| Crystal | System | Functional | Remark | Result |
|---|---|---|---|---|
| NH2NH adsorbed on Ir(211) precovered with 9.1 NH per nm² | 1.09 nm² cell | optB88-vdW//rev-vdW-DF2 | the same calculation in rev-vdW-DF2 missed its lab check on clean surfaces; the layer rearranges into a higher form than its reference, and a lower one may exist | ΔE_f [NH₃(g)/H₂(g) reference] 1.30 eV; adsorption energy relative to that on the clean surface (positive = destabilized) 1.20 eV |
| a Ge dangling bond (backed by two Ge and one Si) with added OH near the interface of SiO2 on relaxed Si0.25Ge0.75(001) | 0.5 Å into the Si0.25Ge0.75 from interface 2 | r2SCAN | one site in one model; the site was built around H, so may be tight; a lower structure may be missing; not checked against measurements | energy of the passivation reaction with O₂ and H₂ molecules as atom reservoirs, Fermi level at the mid-gap of Si₀.₂₅Ge₀.₇₅, exothermic < 0 -3.22 eV; ΔE_pass for H₂O → 1/2 H₂ passivation (exothermic < 0), E_F at midgap of Si₀.₂₅Ge₀.₇₅ -0.74 eV |
| otherwise clean Ge(001)-2×1 | reaction SiCl3* → SiCl2* + Cl* (decomposition of an adsorbed fragment; the group's Cl moves to a surface Ge atom that is two bonds from its site, and its Si atom bonds to a surface Ge atom that is two bonds from its site) at the two atoms of one dimer (Ge-SiCl3 and Ge-Cl), 2.56 nm² cell | HSE06-D3(BJ)//r²SCAN+rVV10 | not checked against measurements | reaction energy into the product at the optimal site identified 0.06 eV |
| silicon dangling bond back-bonded to three O atoms near the interface of nitrided SiO₂ on Si₀.₇₅Ge₀.₂₅(110) strained to the Si lattice | 6.1 Å into the amorphous SiO2 from interface 1, total charge 0, reaction: Si• + HF → Si-F + H | HISS | one path at one site in one model; the released atom ends up bonded, not free; the reactants have a lower arrangement; not checked against measurements | E_TS − E_IS 1.00 eV; total-energy change from initial to final state -1.80 eV |